First-principles data

unsupported (111) nanosheet comprising 5 cationic layers of orthorhombic Pca21-HfO2, polar c axis, 1×2 supercell, 1 OH⁻ adsorbed on the positive surface and as many H⁺ on the negative surface per 90 Å² cell by LDA on r²SCAN+rVV10 geometries (remark: not checked against measurements) -> energy of the crystal that it was cut from relative to the bulk monoclinic (P21/c) phase 48.6 meV per cation